Computed values

Within HSE06 on r²SCAN geometries, an O atom (neighbours Zn at 2.02 Å (which has 4 O), In at 2.05 Å (4 O), In at 2.07 Å (4 O); 2.67 Å from the defect) at an O vacancy (charge +1; the missing O was bonded to 2 In and 2 Zn; nearest metals Zn at 2.1 Å, In at 2.1 Å, Zn at 2.2 Å, In at 2.3 Å and Ga at 3.7 Å) in amorphous In-Ga-Zn-O (In:Ga:Zn = 5:1:6) (remark: not checked against measurements; a learned potential made the glass; the structure isn't a minimum in HSE06; it may ionize in a larger cell; this form is never the stable one in HSE06) is found to have a ¹⁷O isotropic hyperfine coupling constant of -100 MHz, a ¹⁷O HFC tensor principal value of least magnitude of -79.0 MHz, a principal value of A(¹⁷O) with the second-largest magnitude of -80.0 MHz and a ¹⁷O hyperfine tensor eigenvalue of greatest magnitude of -142 MHz. Within LAK on r²SCAN geometries, an O atom (neighbours Ga at 1.83 Å (which has 3 O), Ga at 1.88 Å (4 O), Zn at 2.17 Å (4 O); 3.16 Å from the defect) at an O vacancy holding one H (charge 0; as H on metal; the missing O was bonded to 2 Ga and 2 Zn; nearest metals Ga at 1.8 Å, Ga at 2.0 Å, Zn at 2.1 Å, Zn at 2.7 Å and Zn at 2.8 Å) in amorphous oxide of Ga and Zn in the atomic ratio 2:1 (remark: not checked against measurements; a learned potential made the glass; this form is never the stable one in HSE06) is found to have a ¹⁷O isotropic hyperfine coupling constant of -53.7 MHz, a ¹⁷O HFC tensor principal value of least magnitude of -46.6 MHz, a principal value of A(¹⁷O) with the second-largest magnitude of -46.9 MHz and a ¹⁷O hyperfine tensor eigenvalue of greatest magnitude of -67.5 MHz. An O atom (neighbours Zn at 1.95 Å (which has 5 O), Ga at 2.06 Å (5 O), In at 2.10 Å (5 O), In at 2.21 Å (6 O); 2.57 Å from the defect) at an O vacancy with one H 2.9 Å away (charge 0; as H on metal; the missing O was bonded to 3 In and 1 Ga; the metals nearest to the vacant site are In at 1.8 Å, In at 2.2 Å, Ga at 2.2 Å, In at 3.4 Å and In at 3.6 Å) in non-crystalline InGaZnO4 was studied in LAK on r²SCAN geometries (remark: not checked against measurements; a learned potential made the glass; it may ionize in a larger cell; this form is never the stable one in HSE06), where its ¹⁷O isotropic hyperfine coupling constant equals -33.4 MHz, its ¹⁷O HFC tensor principal value of least magnitude equals -24.0 MHz, its principal value of A(¹⁷O) with the second-largest magnitude equals -24.4 MHz and its ¹⁷O hyperfine tensor eigenvalue of greatest magnitude equals -51.6 MHz. An O atom (neighbours Ga at 1.87 Å (which has 5 O), Zn at 1.91 Å (5 O), In at 2.15 Å (4 O); 2.62 Å from the defect) at an O vacancy holding one H (charge 0; as H on metal; the missing O was bonded to 2 In and 1 Ga; nearest metals Ga at 2.0 Å, In at 2.1 Å, In at 2.2 Å, In at 3.2 Å and Zn at 3.3 Å) in amorphous In-Ga-Zn-O (In:Ga:Zn = 1:2:1) was studied in r2SCAN (remark: not checked against measurements; a learned potential made the glass; it may ionize in a larger cell; this form is never the stable one in HSE06), where its ¹⁷O isotropic hyperfine coupling constant equals -24.3 MHz, its ¹⁷O HFC tensor principal value of least magnitude equals -19.4 MHz, its principal value of A(¹⁷O) with the second-largest magnitude equals -19.7 MHz and its ¹⁷O hyperfine tensor eigenvalue of greatest magnitude equals -33.9 MHz. An O atom (neighbours Zn at 1.99 Å (which has 5 O), In at 2.15 Å (6 O), In at 2.16 Å (5 O); 3.19 Å from the defect) at an O vacancy with one H 3.6 Å away (charge 0; as H on metal; the missing O was bonded to 1 In, 1 Ga and 2 Zn; the metals nearest to the vacant site are In at 2.0 Å, In at 2.0 Å, Zn at 2.1 Å, Ga at 2.6 Å and Zn at 3.3 Å) in amorphous In-Ga-Zn oxide (In:Ga:Zn = 1:1:2) was studied in r2SCAN (remark: not checked against measurements; a learned potential made the glass; it may ionize in a larger cell; this form is never the stable one in HSE06), where its ¹⁷O isotropic hyperfine coupling constant equals -44.2 MHz, its ¹⁷O HFC tensor principal value of least magnitude equals -37.3 MHz, its principal value of A(¹⁷O) with the second-largest magnitude equals -37.4 MHz and its ¹⁷O hyperfine tensor eigenvalue of greatest magnitude equals -57.9 MHz. Within LAK on r²SCAN geometries, an O atom (neighbours Ga at 1.86 Å (which has 4 O), Ga at 1.95 Å (5 O), In at 2.13 Å (4 O); 3.25 Å from the defect) at an O vacancy holding one H (charge 0; as H on metal; the missing O was bonded to 2 In and 2 Ga; nearest metals Ga at 2.0 Å, Ga at 2.0 Å, In at 2.5 Å, In at 2.5 Å and In at 3.5 Å) in amorphous In-Ga-Zn oxide (In:Ga:Zn = 2:3:1) (remark: not checked against measurements; a learned potential made the glass; this form is never the stable one in HSE06) is found to have a ¹⁷O isotropic hyperfine coupling constant of -55.5 MHz, a ¹⁷O HFC tensor principal value of least magnitude of -46.2 MHz, a principal value of A(¹⁷O) with the second-largest magnitude of -46.5 MHz and a ¹⁷O hyperfine tensor eigenvalue of greatest magnitude of -73.9 MHz. Within HSE06 on r²SCAN geometries, an O atom (neighbours Ga at 1.85 Å (which has 4 O), In at 2.05 Å (4 O), In at 2.46 Å (6 O); 3.06 Å from the defect) at an O vacancy (charge +1; the missing O was bonded to 3 In; nearest metals In at 2.2 Å, In at 2.3 Å, In at 2.8 Å, Zn at 3.6 Å and In at 3.7 Å) in amorphous In-Ga-Zn-O (In:Ga:Zn = 10:1:1) (remark: not checked against measurements; a learned potential made the glass; it may ionize in a larger cell; this form is never the stable one in HSE06) is found to have a ¹⁷O isotropic hyperfine coupling constant of -41.4 MHz, a ¹⁷O HFC tensor principal value of least magnitude of -31.4 MHz, a principal value of A(¹⁷O) with the second-largest magnitude of -31.7 MHz and a ¹⁷O hyperfine tensor eigenvalue of greatest magnitude of -61.1 MHz. Within HSE06 on r²SCAN geometries, an O atom (neighbours Ga at 1.84 Å (which has 4 O), Ga at 1.85 Å (3 O), Zn at 1.97 Å (4 O); 3.22 Å from the defect) at an O vacancy holding one H (charge 0; as H on metal; the missing O was bonded to 2 Ga and 1 Zn; nearest metals Ga at 1.8 Å, Ga at 1.9 Å, Zn at 2.1 Å, Zn at 3.5 Å and In at 3.7 Å) in amorphous In-Ga-Zn-O (In:Ga:Zn = 1:4:1) (remark: not checked against measurements; a learned potential made the glass; it may ionize in a larger cell; this form is never the stable one in HSE06) is found to have a ¹⁷O isotropic hyperfine coupling constant of -66.3 MHz, a ¹⁷O HFC tensor principal value of least magnitude of -53.7 MHz, a principal value of A(¹⁷O) with the second-largest magnitude of -54.4 MHz and a ¹⁷O hyperfine tensor eigenvalue of greatest magnitude of -90.8 MHz. Within HSE06 on r²SCAN geometries, an O atom (neighbours Zn at 1.95 Å (which has 4 O), Zn at 2.00 Å (4 O), Zn at 2.11 Å (4 O), In at 2.52 Å (4 O); 4.33 Å from the defect) at an O vacancy holding one H (charge 0; as H on metal; the missing O was bonded to 1 In, 1 Ga and 2 Zn; nearest metals Ga at 1.9 Å, Zn at 2.0 Å, Zn at 2.3 Å, In at 2.8 Å and Ga at 3.6 Å) in amorphous In-Ga-Zn-O (In:Ga:Zn = 1:3:6) (remark: not checked against measurements; a learned potential made the glass; it may ionize in a larger cell; this form is never the stable one in HSE06) is found to have a ¹⁷O isotropic hyperfine coupling constant of -157 MHz, a ¹⁷O HFC tensor principal value of least magnitude of -142 MHz, a principal value of A(¹⁷O) with the second-largest magnitude of -143 MHz and a ¹⁷O hyperfine tensor eigenvalue of greatest magnitude of -186 MHz. An O atom (neighbours Ga at 1.86 Å (which has 4 O), Ga at 1.91 Å (4 O), Ga at 2.06 Å (4 O); 5.71 Å from the defect) at an O vacancy holding one H (charge 0; as H on metal; the missing O was bonded to 3 Ga; nearest metals Ga at 1.5 Å, Ga at 2.0 Å, Ga at 3.0 Å, Ga at 3.2 Å and Ga at 3.3 Å) in non-crystalline Ga2O3 was studied in LAK on r²SCAN geometries (remark: not checked against measurements; a learned potential made the glass; this form is never the stable one in HSE06), where its ¹⁷O isotropic hyperfine coupling constant equals -187 MHz, its ¹⁷O HFC tensor principal value of least magnitude equals -174 MHz, its principal value of A(¹⁷O) with the second-largest magnitude equals -175 MHz and its ¹⁷O hyperfine tensor eigenvalue of greatest magnitude equals -212 MHz. An O atom (neighbours Ga at 1.93 Å (which has 5 O), Zn at 1.94 Å (4 O), Ga at 2.03 Å (5 O), In at 2.29 Å (4 O); 3.26 Å from the defect) at an O vacancy holding one H (charge 0; as H on metal; the missing O was bonded to 3 In; nearest metals In at 2.1 Å, In at 2.2 Å, In at 2.3 Å, Ga at 3.0 Å and Zn at 3.4 Å) in amorphous In-Ga-Zn-O (In:Ga:Zn = 4:2:3) was studied in LAK on r²SCAN geometries (remark: not checked against measurements; a learned potential made the glass; it may ionize in a larger cell; this form is never the stable one in HSE06), where its ¹⁷O isotropic hyperfine coupling constant equals -136 MHz, its ¹⁷O HFC tensor principal value of least magnitude equals -125 MHz, its principal value of A(¹⁷O) with the second-largest magnitude equals -125 MHz and its ¹⁷O hyperfine tensor eigenvalue of greatest magnitude equals -158 MHz. An O atom (neighbours In at 2.05 Å (which has 5 O), In at 2.07 Å (3 O), In at 2.19 Å (5 O); 2.92 Å from the defect) at an O vacancy with one H 3.3 Å away (charge 0; as H on metal; the missing O was bonded to 1 In, 1 Ga and 1 Zn; the metals nearest to the vacant site are In at 1.7 Å, Zn at 2.1 Å, In at 2.2 Å, Ga at 3.4 Å and In at 3.5 Å) in amorphous In-Ga-Zn-O (In:Ga:Zn = 2:1:2) was studied in LAK on r²SCAN geometries (remark: not checked against measurements; a learned potential made the glass; this form is never the stable one in HSE06), where its ¹⁷O isotropic hyperfine coupling constant equals -34.4 MHz, its ¹⁷O HFC tensor principal value of least magnitude equals -19.7 MHz, its principal value of A(¹⁷O) with the second-largest magnitude equals -20.1 MHz and its ¹⁷O hyperfine tensor eigenvalue of greatest magnitude equals -63.4 MHz. Within HSE06 on r²SCAN geometries, an O atom (neighbours Ga at 1.86 Å (which has 4 O), Zn at 1.99 Å (3 O), Zn at 2.13 Å (4 O), In at 2.20 Å (5 O); 2.46 Å from the defect) at an O vacancy holding one H (charge 0; as H on metal; the missing O was bonded to 2 In and 2 Zn; nearest metals Zn at 2.0 Å, In at 2.1 Å, In at 2.1 Å, Zn at 3.2 Å and Zn at 3.5 Å) in amorphous In-Ga-Zn oxide (In:Ga:Zn = 5:1:3) (remark: not checked against measurements; a learned potential made the glass; it may ionize in a larger cell; this form is never the stable one in HSE06) is found to have a ¹⁷O isotropic hyperfine coupling constant of -48.2 MHz, a ¹⁷O HFC tensor principal value of least magnitude of -39.3 MHz, a principal value of A(¹⁷O) with the second-largest magnitude of -40.0 MHz and a ¹⁷O hyperfine tensor eigenvalue of greatest magnitude of -65.4 MHz. Within LAK on r²SCAN geometries, an O atom (neighbours Ga at 1.82 Å (which has 3 O), Zn at 1.97 Å (5 O), Zn at 2.04 Å (4 O); 2.98 Å from the defect) at an O vacancy holding one H (charge 0; as H on metal; the missing O was bonded to 1 Ga and 2 Zn; nearest metals Zn at 1.2 Å, Ga at 1.7 Å, Zn at 2.5 Å, Zn at 3.3 Å and Ga at 3.4 Å) in amorphous oxide of Ga and Zn in the atomic ratio 1:2 (remark: not checked against measurements; a learned potential made the glass; it may ionize in a larger cell; this form is never the stable one in HSE06) is found to have a ¹⁷O isotropic hyperfine coupling constant of -55.8 MHz, a ¹⁷O HFC tensor principal value of least magnitude of -44.2 MHz, a principal value of A(¹⁷O) with the second-largest magnitude of -44.6 MHz and a ¹⁷O hyperfine tensor eigenvalue of greatest magnitude of -78.8 MHz. Within r2SCAN, an O atom (neighbours Zn at 1.94 Å (which has 4 O), Zn at 2.00 Å (4 O), In at 2.11 Å (5 O), In at 2.44 Å (4 O); 3.03 Å from the defect) at an O vacancy with one H 3.0 Å away (charge 0; as H on metal; the missing O was bonded to 2 In and 2 Zn; the metals nearest to the vacant site are In at 1.8 Å, Zn at 2.1 Å, Zn at 2.1 Å, Zn at 2.5 Å and Zn at 3.4 Å) in amorphous In-Ga-Zn oxide (In:Ga:Zn = 2:1:3) (remark: not checked against measurements; a learned potential made the glass; the structure isn't a minimum in HSE06; this form is never the stable one in HSE06) is found to have a ¹⁷O isotropic hyperfine coupling constant of -39.5 MHz, a ¹⁷O HFC tensor principal value of least magnitude of -28.6 MHz, a principal value of A(¹⁷O) with the second-largest magnitude of -28.7 MHz and a ¹⁷O hyperfine tensor eigenvalue of greatest magnitude of -61.1 MHz. An O atom (neighbours Zn at 1.86 Å (which has 3 O), In at 2.07 Å (5 O), In at 2.13 Å (5 O); 2.74 Å from the defect) at interstitial H (charge 0; as H on metal; nearest metals Zn at 1.8 Å, In at 2.2 Å, In at 2.8 Å, In at 3.0 Å and Zn at 3.1 Å) in amorphous In-Zn oxide (In:Zn = 5:1) was studied in HSE06 on r²SCAN geometries (remark: a learned potential made the glass; the structure isn't a minimum in HSE06; this form is never the stable one in HSE06), where its ¹⁷O isotropic hyperfine coupling constant equals -7.6 MHz, its ¹⁷O HFC tensor principal value of least magnitude equals 0.7 MHz, its principal value of A(¹⁷O) with the second-largest magnitude equals 1.1 MHz and its ¹⁷O hyperfine tensor eigenvalue of greatest magnitude equals -24.5 MHz.